Simulation summary

AsSb2Sc6Se3 (space group C2/m, #12) was studied in r²SCAN, where its As 4s electron count per atom (filled states) equals 1.6, its centroid of the occupied As 4s PDOS (E_F = 0) equals -11.70 eV, its As 4p electron count per atom (filled states) equals 4.1, its centroid of the occupied As 4p PDOS (E_F = 0) equals -3.54 eV, its Se 4p electron count per atom (filled states) equals 4.8 and its centroid of the occupied Se 4p PDOS (E_F = 0) equals -4.97 eV.

Within r²SCAN, La4Au9Al13 (space group P-6m2) is found to have an Al 3p electron count per atom (filled states) of 2.3 and a centroid of the occupied Al 3p PDOS (E_F = 0) of -3.61 eV.

MnMoO4 (space group Cmcm, #63) was studied in r2SCAN+U, where its Mn 3d electron count per atom (filled states) equals 5.1, its Mn 3d-band center vs. VBM (occupied states) equals -2.25 eV, its Mo 4d electron count per atom (filled states) equals 3.4, its Mo 4d-band center vs. VBM (occupied states) equals -5.08 eV, its O 2p electron count per atom (filled states) equals 4.8 and its O 2p-band center vs. VBM (occupied states) equals -3.60 eV.

PPd2Sn (space group Pnma, #62) was studied in r²SCAN, where its Pd 4d electron count per atom (filled states) equals 9.2, its centroid of the occupied Pd 4d PDOS (E_F = 0) equals -3.88 eV, its Sn 5s electron count per atom (filled states) equals 1.5, its centroid of the occupied Sn 5s PDOS (E_F = 0) equals -7.44 eV, its Sn 5p electron count per atom (filled states) equals 2.4 and its centroid of the occupied Sn 5p PDOS (E_F = 0) equals -3.27 eV.

CaPtP (space group I41md) was studied in r²SCAN, where its Pt 5d electron count per atom (filled states) equals 9.1, its centroid of the occupied Pt 5d PDOS (E_F = 0) equals -3.79 eV, its P 3p electron count per atom (filled states) equals 4.1 and its centroid of the occupied P 3p PDOS (E_F = 0) equals -3.78 eV.

Al2O12Se4Zn (space group Pc, #7) was studied in r²SCAN, where its Zn 3d electron count per atom (filled states) equals 9.9, its Zn 3d-band center vs. VBM (occupied states) equals -4.75 eV, its Al 3p electron count per atom (filled states) equals 0.8, its Al 3p-band center vs. VBM (occupied states) equals -5.11 eV, its Se 4p electron count per atom (filled states) equals 2.1 and its Se 4p-band center vs. VBM (occupied states) equals -5.08 eV.

BiLa4Te3 (space group R-3m, #166) was studied in r2SCAN+rVV10, where its La 5d electron count per atom (filled states) equals 2.1, its La 4f electron count per atom (filled states) equals 0.2, its centroid of the occupied La 4f PDOS (E_F = 0) equals -1.90 eV, its Bi 6s electron count per atom (filled states) equals 1.6, its centroid of the occupied Bi 6s PDOS (E_F = 0) equals -10.89 eV and its Bi 6p electron count per atom (filled states) equals 3.7.

Ag2Ba2In3 (space group C2/m, #12) was studied in r²SCAN, where its Ba 5p electron count per atom (filled states) equals 6.0, its centroid of the occupied Ba 5p PDOS (E_F = 0) equals -14.25 eV, its Ag 4d electron count per atom (filled states) equals 9.8, its centroid of the occupied Ag 4d PDOS (E_F = 0) equals -5.14 eV, its In 5s electron count per atom (filled states) equals 1.4 and its centroid of the occupied In 5s PDOS (E_F = 0) equals -5.39 eV.

Within r²SCAN, Al2Sc2Zn (space group C2/m, #12) is found to have a Sc 3d electron count per atom (filled states) of 1.9, a centroid of the occupied Sc 3d PDOS (E_F = 0) of -1.41 eV, a Zn 3d electron count per atom (filled states) of 9.9, a centroid of the occupied Zn 3d PDOS (E_F = 0) of -7.55 eV, an Al 3p electron count per atom (filled states) of 2.8 and a centroid of the occupied Al 3p PDOS (E_F = 0) of -2.41 eV.

Within r2SCAN+rVV10, AuSn3Te2 (space group I4/mmm, #139) is found to have a Te 5s electron count per atom (filled states) of 1.8, a centroid of the occupied Te 5s PDOS (E_F = 0) of -11.60 eV, a Te 5p electron count per atom (filled states) of 4.2 and a centroid of the occupied Te 5p PDOS (E_F = 0) of -3.26 eV.

Within r²SCAN, ilmenite AgBiO3 is found to have an Ag 4d electron count per atom (filled states) of 9.8, a centroid of the occupied Ag 4d PDOS (E_F = 0) of -1.47 eV, a Bi 6s electron count per atom (filled states) of 1.1, a centroid of the occupied Bi 6s PDOS (E_F = 0) of -9.53 eV, a Bi 6p electron count per atom (filled states) of 1.1 and a centroid of the occupied Bi 6p PDOS (E_F = 0) of -4.71 eV.

Within r²SCAN, Ca4In5Sn2 (space group P2/m, #10) is found to have a Sn 5p electron count per atom (filled states) of 3.1 and a centroid of the occupied Sn 5p PDOS (E_F = 0) of -2.67 eV.

Within r²SCAN, Pb8O3(B2O5)(BO3)2 (space group Aea2) is found to have an O 2p electron count per atom (filled states) of 4.9 and an O 2p-band center vs. VBM (occupied states) of -2.92 eV.

CdHP (space group Ama2, #40) was studied in r²SCAN, where its Cd 4d electron count per atom (filled states) equals 10, its Cd 4d-band center vs. VBM (occupied states) equals -8.65 eV, its P 3p electron count per atom (filled states) equals 4.3, its P 3p-band center vs. VBM (occupied states) equals -2.88 eV, its H 1s electron count per atom (filled states) equals 1.0 and its H 1s-band center vs. VBM (occupied states) equals -7.26 eV.

Within r²SCAN, Cu6Sn5Y3 (space group Immm, #71) is found to have a Sn 5p electron count per atom (filled states) of 3.2 and a centroid of the occupied Sn 5p PDOS (E_F = 0) of -3.15 eV.

CaGa2Ni2 (space group P4/nmm, #129) was studied in r²SCAN, where its Ni 3d electron count per atom (filled states) equals 8.9, its centroid of the occupied Ni 3d PDOS (E_F = 0) equals -1.87 eV, its Ga 4s electron count per atom (filled states) equals 1.4, its centroid of the occupied Ga 4s PDOS (E_F = 0) equals -6.65 eV, its Ga 4p electron count per atom (filled states) equals 2.6 and its centroid of the occupied Ga 4p PDOS (E_F = 0) equals -2.86 eV.

Within r²SCAN, B2CNdNi2 (space group I4/mmm, #139) is found to have a C 2p electron count per atom (filled states) of 3.2 and a centroid of the occupied C 2p PDOS (E_F = 0) of -4.82 eV.

AgGaIn (space group Pmmm, #47) was studied in r²SCAN, where its Ag 4d electron count per atom (filled states) equals 9.7, its centroid of the occupied Ag 4d PDOS (E_F = 0) equals -5.49 eV, its In 5s electron count per atom (filled states) equals 1.2, its centroid of the occupied In 5s PDOS (E_F = 0) equals -5.65 eV, its In 5p electron count per atom (filled states) equals 2.1 and its centroid of the occupied In 5p PDOS (E_F = 0) equals -3.42 eV.

Within r2SCAN+U, Cr3O8P2 (space group P21/c, #14) is found to have a Cr 3d electron count per atom (filled states) of 4.4, a Cr 3d-band center vs. VBM (occupied states) of -1.75 eV, a P 3p electron count per atom (filled states) of 1.1, a P 3p-band center vs. VBM (occupied states) of -7.82 eV, an O 2p electron count per atom (filled states) of 5.1 and an O 2p-band center vs. VBM (occupied states) of -5.63 eV.

Within r²SCAN, AlLaZn11 (space group C2/m, #12) is found to have an Al 3p electron count per atom (filled states) of 3.4 and a centroid of the occupied Al 3p PDOS (E_F = 0) of -4.03 eV.

AlNi6W (space group P4/mmm, #123) was studied in r²SCAN, where its W 5d electron count per atom (filled states) equals 5.0, its centroid of the occupied W 5d PDOS (E_F = 0) equals -4.21 eV, its Ni 3d electron count per atom (filled states) equals 8.8, its centroid of the occupied Ni 3d PDOS (E_F = 0) equals -2.58 eV, its Al 3p electron count per atom (filled states) equals 2.6 and its centroid of the occupied Al 3p PDOS (E_F = 0) equals -4.53 eV.

Within r²SCAN, AlCMn2 (space group P63/mmc, #194) is found to have a Mn 3d electron count per atom (filled states) of 5.7, a centroid of the occupied Mn 3d PDOS (E_F = 0) of -2.76 eV, an Al 3p electron count per atom (filled states) of 2.4, a centroid of the occupied Al 3p PDOS (E_F = 0) of -3.79 eV, a C 2p electron count per atom (filled states) of 3.4 and a centroid of the occupied C 2p PDOS (E_F = 0) of -5.23 eV.

La3Ru2Ge4 (space group C2/m) was studied in r²SCAN, where its La 5d electron count per atom (filled states) equals 2.1, its centroid of the occupied La 5d PDOS (E_F = 0) equals -2.35 eV, its La 4f electron count per atom (filled states) equals 0.2, its centroid of the occupied La 4f PDOS (E_F = 0) equals -1.61 eV, its Ru 4d electron count per atom (filled states) equals 7.4 and its centroid of the occupied Ru 4d PDOS (E_F = 0) equals -2.22 eV.

Within r²SCAN, In4Pd2Sc (space group P4/mmm, #123) is found to have a Sc 3d electron count per atom (filled states) of 2.0, a centroid of the occupied Sc 3d PDOS (E_F = 0) of -1.82 eV, a Pd 4d electron count per atom (filled states) of 9.3, a centroid of the occupied Pd 4d PDOS (E_F = 0) of -3.34 eV, an In 5s electron count per atom (filled states) of 1.1 and a centroid of the occupied In 5s PDOS (E_F = 0) of -5.92 eV.